Calculated properties

1. WSi<sub>2</sub> in No. 139, Mg atom occupying a Si lattice site (MgSi), rich limits set by the pure elements or spontaneous vacancies, ignoring other compounds: optB86b-vdW on r2SCAN geometries (remark: not checked against measurements; may not be converged with the cell's size) heat of solution of bulk magnesium at the W-rich limit 0.63 eV, heat of solution of bulk magnesium at the Si-rich limit 1.09 eV
2. adsorbed O<sub>3</sub> on rutile TiO<sub>2</sub>(110) after fluorination to 5.2 terminal plus 5.2 bridging F per nm², coverage 0.87 per nm², intact: r2SCAN+rVV10 (remark: not checked against measurements; depends on the slab's thickness; the surface is metastable, as it has a lower form) adsorption energy, negative when adsorption is favourable -0.25 eV
3. the gas-phase reaction Zn(NCO)2 → Zn(NCO) + NCO: ωB97M(2)//PBE0-D3(BJ) (remark: not checked against measurements) bond dissociation enthalpy at 298 K 431.1 kJ/mol
4. amorphous InGaZnO<sub>4</sub>, Zn atom (bonded to 4 O; 2.97 Å from the defect) at interstitial H (charge -1; as a hydroxyl; nearest metals Ga at 2.4 Å, Ga at 2.6 Å, Zn at 2.9 Å, In at 2.9 Å and Zn at 3.0 Å): r2SCAN meta-GGA (remark: such values missed their lab check; a learned potential made the glass; it may ionize in a larger cell; metals trap two of the electrons, and in HSE06 such forms are almost never as stable as charge +1; includes a lasting rearrangement of the glass) QCC C_Q for Zn-67 27.4 MHz, asymmetry parameter of the nuclear quadrupole interaction 0.80
5. MgO in the rock-salt structure with Be occupying 6 of the 16 Mg sites in the cell, one quasi-random cell, stress-free, space group P1, pseudocubic axes a ≤ b ≤ c: DFT (PBEsol) (remark: not checked against measurements; the rock-salt cell is probably only metastable; the rock-salt cell is far from its ideal form; includes local shifts around the defects) avg. Mg polar shift ∥ a 0.048 Å, average Mg polar off-centering along b 0.072 Å, average polar displacement of Mg along c 0.003 Å, polarization P from ionic displacements and formal charges 36.0 μC cm⁻²
6. Ru adatom on the Al-terminated RuAl(100) surface (CsCl structure), ideal cut, lowest-energy termination: RPBE (remark: the same calculation in r2SCAN missed its lab check on pure metals' adatoms; uses lower magnetic states in which it wasn't relaxed) E<sub>m</sub> 1.41 eV, sum of formation and migration energies for diffusion, stoichiometric composition at 300 °C 2.78 eV
7. initially bare Ir(111), after adsorbing 11.8 Br per nm², 0.76 nm² cell: r2SCAN+rVV10 (remark: a rebuilt layer, which a real surface needn't reach; from a provisional projection) Br-Ir ICOHP (avg.), added Br attached to 2 Ir -2.16 eV, average Br–Ir ICOBI of added Br atoms coordinated to 2 Ir 0.36
8. wurtzite Al0.67Sc0.33N with Si on 12.5% of the cation sites and compensating vacancies on 4.17% of the cation sites, stress-free, one quasi-random Al24Sc16Si6N48 cell, single domain: DFT (PBEsol) (remark: the same calculation in r2SCAN+rVV10 missed its lab check) d33 piezoelectric coefficient 19.3 pm/V, d31 piezoelectric coefficient -6.7 pm/V, d15 piezoelectric coefficient -3.2 pm/V, effective piezoelectric coefficient d33,f of a clamped film along c 11.53 pm/V
9. unmodified copper (111), ordered monolayer of the sulfonic acid C4H10O3S (R-SO3H → RSO3* + ½ H2, R = butyl), 5.21 molecules per nm², 2 per cell: rev-vdW-DF2 (remark: this kind of calculation missed its lab check; such changes were mostly too negative) work-function modification Δϕ due to the coating -0.53 eV
10. Nb-doped ZnO (P63mc, 2.08% of Zn sites substituted, 8.8×10²⁰ cm⁻³), periodic array of neutral dopants, at the undoped r2SCAN lattice, site symmetry m, no spin-orbit coupling: LAK on r2SCAN geometries (remark: the same calculation in HSE06 missed its lab check; another form is close in energy, and other methods may prefer it; the Fermi level is uncertain) Fermi level relative to the valence band maximum 2.871 eV, optical band gap widening 1.585 eV
11. pristine m-HfO<sub>2</sub>(-111) surface, gain peak (mostly the antisymmetric C-H stretch of CH3 bonded to Si) in the infrared difference spectrum (after less before, reacting groups only, field normal to the surface, 20 cm-1 line width) of the step SiMe3(NMe2) → SiMe3* + NMe2*, 1.3 nm² cell: r2SCAN+rVV10 (remark: such values missed their lab check in r2SCAN+rVV10; the product may have lower forms) harmonic frequency ω 3088 cm⁻¹
12. clean TiN(100) surface, reaction Ru(dmbd)(CO)3 → Ru(CO)3* + dmbd* (Ru(dmbd)(CO)3 = tricarbonyl(2,3-dimethylbutadiene)ruthenium) at a full inhibitor layer of butylphosphonic acid (bound by BuPO3H2 → PC4H10O3* + ½ H2; 5.6 per nm²), less one molecule per cell,, 1.78 nm² cell: r2SCAN+rVV10 (remark: not checked against measurements; a surface atom is drawn up, over an unknown barrier; its electronic state is in doubt; the top may be a constrained point on the way into the layer) ΔE‡ relative to the separated reactants 7.54 eV, transition-state energy difference between the inhibited and uninhibited surfaces (inhibited − uninhibited, each at its best site) 8.60 eV
13. InGaZnO4 (R3m) with Nb on 6.25% of the Zn sites (7.7×10²⁰ cm⁻³), crystal with Ga and Zn in separate layers, periodic array of neutral dopants, at the undoped r2SCAN lattice, no spin-orbit coupling: r2SCAN meta-GGA (remark: not checked against measurements; dopant states pin the Fermi level, so the carrier count is an estimate) change in VBM energy due to doping, with the host atom cores as reference -0.085 eV, VBM spectral weight 80 %, projection of the VBM state onto Nb 0.2 %, VB edge exchange splitting (minority spin minus majority spin) 0.002 eV, change in CBM energy due to doping, with the host atom cores as reference -0.020 eV, spectral weight retained by the conduction band edge 99 %
14. gaseous POI, name: iodooxophosphorus: ωB97M-V without VV10//ωB97X-D3(BJ) (remark: not checked against measurements) isotropic static electronic polarizability 9.59 Å³
15. bare Mo(110), C atom (bonded to 3 H and C) of intact adsorbed EtI, coverage 0.89 per nm²: r2SCAN ΔSCF on r2SCAN+rVV10 geometries (remark: not checked against measurements; at best metastable, as a reacted form is lower) core-level C 1s binding-energy shift (relative to C bonded to 3 H and C in gaseous EtI, after adding the adsorbate-free surface's work function) -1.78 eV, initial-state part of the C 1s shift (relative to C bonded to 3 H and C in gaseous EtI, after adding the adsorbate-free surface's work function) 0.92 eV, final-state (screening) part of the C 1s shift (relative to C bonded to 3 H and C in gaseous EtI, after adding the adsorbate-free surface's work function) -2.70 eV
16. Σ5 (310)[001] symmetric tilt grain boundary in diamond-cubic Ge: r2SCAN meta-GGA (remark: from thin grains and few k-points, so it can be tenths of an eV off) position of the highest occupied level relative to the bulk valence band edge -0.34 eV, lowest unoccupied level minus the bulk CBM 0.33 eV